First-principles data

Crystal; Theory; Interface dipole potential step ΔV [eV]
film of La2O2Se(0001) [P-3m1] on InN(0001)A [P6_3mc]; r²SCAN+rVV10; -1.13